First-principles data

At the BLYP level, In8Bi3P5 [C2] (remark: doubtful: it includes the strain energy of another functional's geometry) shows a ΔH_mix relative to InBi (P42/mnm) and InP (P42/mnm) of 73.73 meV/atom.

According to PBEsol, In8Bi7P [Imm2, no. 44] has a ΔH_mix relative to InBi (P42/mnm) and InP (P42/mnm) of 27.45 meV/atom.